Computed values

r²SCAN predicts that C interstitial at the coincidence-site interface between NiSi<sub>2</sub>(111) (Si-terminated) and TiN(111) (N-terminated) (solute coverage 1 atom per 0.88 nm², 7:12 coincidence cell, 10.9° rotation, TiN strained -2.8% and -2.8%) (remark: not checked against measurements; an idealized interface, with no sites tried inside the TiN) has an E<sub>seg</sub> at the most stable site, relative to a bulk NiSi<sub>2</sub> interstitial site (negative = bound) of -2.31 eV.